Calculated properties

r2SCAN meta-GGA predicts that Ag$_2$SrSiSe$_2$S$_2$ (C2, #5) has an electron density-of-states effective mass of 0.27 m₀, a N$_c$ at 300 K of 3.5e+18 cm^-3, a CB1–CB2 separation of 1.44 eV, a valence-band hole effective mass of 0.40 m₀, a DOS effective mass m*$_{DOS}$ (holes) of 0.42 m₀ and an effective density of states in the valence band at 300 K of 6.9e+18 cm^-3.

r2SCAN+rVV10 gives CsTbSe4 (P4/nbm) an electron density-of-states effective mass of 1.9 m₀, a N$_c$ at 300 K of 6.4e+19 cm^-3, a CB1–CB2 separation of 0.34 eV, a valence-band hole effective mass of 0.46 m₀, a DOS effective mass m*$_{DOS}$ (holes) of 1.1 m₀ and an effective density of states in the valence band at 300 K of 3e+19 cm^-3.